Formula; Symmetry; Case; Theory; Remark; Result
CdAl2; -; (100) film, about 7 Å thick ({110} on the underlying cubic axes), with Mg for the outermost Cd; DFT-PBEsol; -; density of states within about 0.2 eV of the Fermi level 0.426 states/eV per atom
tetragonal SnMgS2; P4/mmm, No. 123; -; DFT-PBEsol; -; density of states within about 0.2 eV of the Fermi level 0.052 states/eV per atom
tetragonal ZrHfC2; P4/mmm, No. 123; -; DFT-PBEsol; -; density of states within about 0.2 eV of the Fermi level 0.143 states/eV per atom
rhombohedral ZrBr; R-3m, No. 166; 2D sheet, 1L; DFT-PBEsol; doubtful; density of states within about 0.2 eV of the Fermi level 0.202 states/eV per atom
orthorhombic MoHf; Cmmm, No. 65; (010) facet, d_slab = 14.7 Å; rev-vdW-DF2; -; density of states within about 0.2 eV of the Fermi level 1.051 states/eV per atom
rhombohedral CrTiC2; R-3m, No. 166; (11-20) facet, d_slab = 4.4 Å; DFT (r2SCAN); -; density of states within about 0.2 eV of the Fermi level 0.516 states/eV per atom
Cu3Ti-type SnCu3; -; -; DFT-PBE; -; density of states within about 0.2 eV of the Fermi level 0.259 states/eV per atom
fcc Li; -; (001) facet, d_slab = 12.9 Å; DFT (LDA); -; density of states within about 0.2 eV of the Fermi level 0.500 states/eV per atom
WAs2; C2/m; (100) surface, 16.0 Å film; revPBE; -; density of states within about 0.2 eV of the Fermi level 0.588 states/eV per atom
tetragonal ZnMnS2; P4/mmm, No. 123; (110) facet, d_slab = 7.3 Å; DFT (LDA); -; "density of states within about 0.2 eV of the Fermi level 0.404 states/eV per atom; spin polarisation near the Fermi level -5.10 %; largest spin moment on one atom 3.805 μB"
VS2; P-3m1; sheet, 1 layer; DFT (r2SCAN); -; density of states within about 0.2 eV of the Fermi level 0.750 states/eV per atom
C11b NbSi2; -; (001) facet, d_slab = 16.4 Å; DFT (r2SCAN); -; density of states within about 0.2 eV of the Fermi level 0.303 states/eV per atom